| compound | space group | system | theory | remark | formation energy E$_{f}$ [eV] |
|---|---|---|---|---|---|
| Au$_{5}$Cu$_{4}$Al | P4/mmm | neutral vacancy on the Cu sublattice (next to 8 Au and 6 Cu), 40-atom simulation cell, with respect to the elemental phases | PBEsol | - | 0.67 |
| Li$_{3}$BaNb$_{4}$O$_{12}$ | Im$\bar{3}$ | neutral O self-interstitial, 40-atom simulation cell, with respect to the elemental phases | r2SCAN | - | -1.11 |
| Sc$_{2}$ZrGaN | P4/mmm | neutral Sc self-interstitial, 40-atom simulation cell, with respect to the elemental phases | r2SCAN | - | 4.65 |
| Cr$_{2}$Ir$_{3}$B$_{5}$ | Imm2 | neutral Ir antisite on the Cr site, 50-atom simulation cell, with respect to the elemental phases | r2SCAN | - | 0.35 |
| In$_{3}$AlP$_{2}$Sb$_{2}$ | Amm2 | neutral P antisite on the Sb site (next to 2 Al and 2 In), 32-atom simulation cell, with respect to the elemental phases | AM05 | doubtful: it includes the strain energy of another functional's geometry | -0.24 |
| Ba$_{3}$Mg$_{2}$Cu$_{2}$Sb$_{4}$ | P$\bar{3}$m1 | neutral vacancy on the Cu sublattice, 44-atom simulation cell, with respect to the elemental phases | HSE06 | doubtful: it includes the strain energy of another functional's geometry | 0.81 |
| In2GaN3 | P-4m2 | neutral N vacancy (site 1 of 3), 48-atom cell, from the pure elements | PBEsol | - | 1.96 |
| TiRh$_{2}$Si | I4/mmm | neutral Si antisite on the Rh site, 32-atom simulation cell, with respect to the elemental phases | HSE06 | doubtful: it includes the strain energy of another functional's geometry | 3.51 |
| CaPt$_{2}$ZnSi | P4/nmm | neutral vacancy on the Pt sublattice (5-fold site), 30-atom simulation cell, with respect to the elemental phases | r2SCAN | - | 2.49 |
| Sr$_{3}$RhN$_{3}$ | P6$_{3}$/m | neutral Sr self-interstitial, 28-atom simulation cell, with respect to the elemental phases | vdW-DF-cx | doubtful: it includes the strain energy of another functional's geometry | 1.22 |
| ScInN$_{2}$ | P1 | neutral Sc self-interstitial, 24-atom simulation cell, with respect to the elemental phases | HSE06 | doubtful: it includes the strain energy of another functional's geometry | 2.53 |
| HfV$_{2}$P | Cmcm | neutral vacancy on the P sublattice, 24-atom simulation cell, with respect to the elemental phases | LDA | doubtful: it includes the strain energy of another functional's geometry | 5.89 |
| CaRuIrSi$_{2}$ | I$\bar{4}$m2 | neutral vacancy on the Ca sublattice, 25-atom simulation cell, with respect to the elemental phases | PET-OMAD-S (machine-learned potential) | - | 3.56 |
| PtCu$_{6}$ | I4/mmm | neutral vacancy on the Pt sublattice, Pt-rich environment, 35 atoms per supercell | HSE06 | doubtful: it includes the strain energy of another functional's geometry | 1.54 |
| NiAg2Al3 | P-6m2 | neutral Al interstitial, 24-atom cell, from the pure elements | LDA | doubtful: it includes the strain energy of another functional's geometry | 0.91 |
| HfMnIr$_{2}$ | Pmmm | neutral vacancy on the Ir sublattice (site 2 of 2), 32-atom simulation cell, with respect to the elemental phases | MACE-MPA-0 (machine-learned potential) | - | 2.53 |